Simulation summary

Crystal & Case & Method & Remark & Result \\
\hline
α-cristobalite SiO2(101) with 4.9 Q3 silanols (single Si-OH) per nm² & reaction O-Mo(NMe2)3* + H2O → O-Mo(NMe2)2(OH)* + HNMe2 (co-reactant's ligand exchange; following O-H* + Mo(NMe2)4 → O-Mo(NMe2)3* + HNMe2; the grafted Mo is bonded to one O of the surface), 1.63 nm² simulation cell & r²SCAN+rVV10 & this method missed its lab check on barriers; a lower path may exist & surface reaction barrier from the adsorbed reactant, E_act 0.21 eV; ETS − E(separated reactants) -0.46 eV \\
otherwise Cl-covered Si(001)-(2×1) with SB steps (rebonded) & reaction CH3* + H* → CH4(g) (recombinative desorption) at two neighbouring rebonded atoms at a step's foot (Si-CH3 and Si-H), 4.73 nm² simulation cell & HSE06-D3(BJ)//r²SCAN+rVV10 with a ωB97M-V cluster correction & r2SCAN+rVV10 missed its lab check on barriers; a state with two lone dangling bonds may have a lower, spin-polarized form & energy barrier 3.31 eV \\